| Crystal | System | Functional | Remark | Result |
|---|---|---|---|---|
| Pca2₁ Hf₀.₂₅Zr₀.₇₅O₂ with 3.12% Ce on the cation sites | stress-free, single Zr₂₄Hf₇CeO₆₄ special quasirandom structure, collective polarization reversal through the Pbcm intermediate with oxygen crossing the cation planes | r2SCAN+rVV10 | - | transition-state cell volume normalized per cation site 33.10 Å^3; theoretical E_gap (at the transition state) 2.46 eV |
| polar orthorhombic (Pca21) Hf₀.₅Zr₀.₅O₂ with Y on 6.25% of the cation sites and compensating vacancies on 1.56% of the O sites | (111) film, biaxial strain ε = 0%, one quasi-random cation arrangement in a Hf₁₅Zr₁₅Y₂O₆₃ cell | r2SCAN+rVV10 | - | cell volume divided by the number of cation sites 33.88 Å^3; average polar distortion amplitude per anion, measured from the fluorite positions 0.271 Å; average biaxial film stress σf (compressive negative) 0.2 GPa |
| P42/nmc tetragonal ZrO₂ containing 6.25% cerium on the metal sites | film constrained in plane to the (001) net of the polar phase, biaxially strained by +2%, own lowest-energy orientation, alloy modeled by one Zr₃₀Ce₂O₆₄ SQS | r2SCAN+rVV10 | the tetragonal cell is distorted, and is tetragonal only on average | cell volume divided by the number of cation sites 35.69 Å^3; average biaxial film stress σf (compressive negative) 1.0 GPa |
| Mg/Sn co-substituted wurtzite AlN with cation-site fractions of 4.17% Mg and 4.17% Sn | stress-free, one Al₄₄Mg₂Sn₂N₄₈ SQS, most favourable unconstrained ferroelectric reversal path identified in a cell of 48 f.u. | r2SCAN+rVV10 | - | transition-state cell volume normalized per cation site 21.67 Å^3; c/a ratio at the transition state 1.620; theoretical E_gap (at the transition state) 3.66 eV |
| Ga,V-codoped polar orthorhombic Hf₀.₅Zr₀.₅O₂ (Pca2₁) with 9.38% Ga and 9.38% V on the cation sites | σ = 0, single SQS configuration, Hf₁₃Zr₁₃Ga₃V₃O₆₄ | r2SCAN+rVV10 | - | cell volume divided by the number of cation sites 33.21 Å^3; average polar distortion amplitude per anion, measured from the fluorite positions 0.190 Å |
| cation–anion codoped Pca2₁ HfO₂ (V on 6.25% of cation sites, N on 3.12% of anion sites) | stress-free, single Hf₃₀V₂O₆₂N₂ special quasirandom structure, collective polarization reversal through the nonpolar tetragonal intermediate | r2SCAN+rVV10 | - | transition-state cell volume normalized per cation site 33.30 Å^3; theoretical E_gap (at the transition state) 2.33 eV |
| wurtzite ZnO doped with 33.3% Mg on the cation sites | (0001) epitaxial film, -2% biaxial strain, alloy modeled by one Zn₃₂Mg₁₆O₄₈ SQS, polarization reversal of 48 formula units along the lowest path found without constraints | r2SCAN+rVV10 | - | transition-state cell volume normalized per cation site 23.48 Å^3; c/a ratio at the transition state 1.696; theoretical E_gap (at the transition state) 1.97 eV |
| Li/In co-substituted wurtzite ZnO with cation-site fractions of 4.17% Li and 4.17% In | zero stress, one Zn₄₄Li₂In₂O₄₈ SQS supercell, coherent switching path through the planar layered-hexagonal structure | r2SCAN+rVV10 | - | transition-state cell volume normalized per cation site 22.59 Å^3; c/a ratio at the transition state 1.302; theoretical E_gap (at the transition state) 1.24 eV |
| Pca2₁ Hf₀.₅Zr₀.₅O₂ with 6.25% Si on the cation sites | (001) film, -3% biaxial strain, Hf₁₅Zr₁₅Si₂O₆₄ SQS cell, homogeneous polarization switching with polar and spacer layers interchanged | r2SCAN+rVV10 | - | transition-state cell volume normalized per cation site 31.97 Å^3; theoretical E_gap (at the transition state) 4.51 eV |
| wurtzite AlN doped with 33.3% Sc on the cation sites | (0001) epitaxial film, +3% biaxial strain, alloy modeled by one Al₃₂Sc₁₆N₄₈ SQS, polarization reversal of 48 formula units along the lowest path found without constraints | r2SCAN+rVV10 | - | transition-state cell volume normalized per cation site 22.96 Å^3; c/a ratio at the transition state 1.398; theoretical E_gap (at the transition state) 2.43 eV |
| P42/nmc tetragonal ZrO₂ containing 6.25% germanium on the metal sites | film constrained in plane to the (001) net of the polar phase, biaxially strained by 0%, own lowest-energy orientation, alloy modeled by one Zr₃₀Ge₂O₆₄ SQS | r2SCAN+rVV10 | - | cell volume divided by the number of cation sites 33.82 Å^3; average biaxial film stress σf (compressive negative) 1.0 GPa |
| polar orthorhombic (Pca21) ZrO₂ with Al on 6.25% of the cation sites and compensating vacancies on 1.56% of the O sites | (001) film, biaxial strain ε = -2%, one quasi-random cation arrangement in a Zr₃₀Al₂O₆₃ cell | r2SCAN+rVV10 | - | cell volume divided by the number of cation sites 32.66 Å^3; average polar distortion amplitude per anion, measured from the fluorite positions 0.247 Å; average biaxial film stress σf (compressive negative) -8.8 GPa |